| formula | space group | system | functional | mean surface energy [J/m²] | mean tensile surface stress averaged over directions [N/m] |
|---|---|---|---|---|---|
| ordered CuAlTe1.5S0.5 | C2 | (110) slab, Cu termination above Te and, on the other side, Te termination above Al | r2SCAN+rVV10 | 0.53 | 0.4 |